Computed values

Within r²SCAN, P_Si at the (101) twin boundary of MnP-type NiSi (Si substitutional site, 2.6 Å off the boundary plane, 1 solute/1.01 nm²) (remark: not checked against measurements) is found to have a solute binding energy relative to a substitutional site in bulk NiSi, negative if bound of -0.20 eV.